When Ga$_{7}$AlN$_{8}$ (space group #156) is calculated with ωB97X, the calculated widest band gap in the vicinity of the Fermi level is 8.426 eV and the calculated ε(lowest unoccupied) − ε(highest occupied) is 8.426 eV.

We ran PBEsol+U on a sulfur substitutional on oxygen (S$_{O}$) (site 5 of 8) in SrUSe$_{2}$O$_{8}$ (space group #2) (1 out of 16) and found that its calculated widest band gap in the vicinity of the Fermi level is 2.865 eV and its calculated ε(lowest unoccupied) − ε(highest occupied) is 2.865 eV.

When InGaAl2N4 (space group C2/m) is calculated with GW (G0W0@HSE06), the calculated widest band gap in the vicinity of the Fermi level is 3.698 eV and the calculated ε(lowest unoccupied) − ε(highest occupied) is 3.698 eV.

When a silicon substitutional on phosphorus (Si$_{P}$) in CoPSe (space group #14) (1 out of 8) is calculated with hybrid DFT (HSE06), the calculated widest band gap in the vicinity of the Fermi level is 0.496 eV and the calculated ε(lowest unoccupied) − ε(highest occupied) is 0.000 eV.